DFT results

HSE06 gives Ti3GaNdPb2SrO12 [P1] (remark: 4f levels left out) a calculated band gap of 3.82 eV.
r2SCAN predicts that VInSrO5 [C2/c] has a net moment of 0.00 μB per atom.
r2SCAN+rVV10 gives FrNb3O6 [R-3] an energy of formation of -2.61 eV per atom.
PBEsol gives GaCo3Ta2 [P6_3/mmc] a bulk modulus of 248 GPa.
r2SCAN+U ΔSCF, scaled to measurement gives La4Si2O8NF [P2_1] an estimated energy of Ce³⁺'s lowest 4f-5d absorption of 2.99 eV.
r2SCAN+rVV10 gives MgAs2O6 [P-31m] a calculated band gap of 4.07 eV.
r2SCAN gives Lu5Sc5Ir8Si20 [Amm2] a shear modulus of 64 GPa and a Young's modulus of 167 GPa.
r2SCAN gives the Pt2MgSi (21-30) surface [P6_3/mmc] a surface energy of 1.44 J/m².
HSE06 predicts that Ac2Sn2O7 [Fd-3m] has a calculated band gap of 3.91 eV.
the study of a defect (r2SCAN, against HSE06's band edges) predicts that Sb incorporated on the Te sublattice in Si4Te5Se3 [I-4] has a defect's formation energy in mid-gap, under the growth that favours it of 1.48 eV.
r2SCAN predicts that the TaTiC2 (10-14) surface [R-3m] (slab: large) has an adsorption energy of H by r2SCAN of 0.13 eV, an adsorption energy of Cl by r2SCAN of -1.08 eV and an adsorption energy of H less that of Cl by r2SCAN of 1.21 eV.
r2SCAN gives AcNi5 [P6/mmm] a spin polarisation of the current, negative for the minority spin of 9 %, a lowest plasma frequency of any direction of 3.71 eV, a highest plasma frequency of any direction of 4.32 eV, a resistivity times mean free path of 12.5 10⁻¹⁶ Ω m², a resistivity times mean free path, along the best axis of 10.0 10⁻¹⁶ Ω m² and a resistivity times mean free path, along the worst axis of 14.3 10⁻¹⁶ Ω m².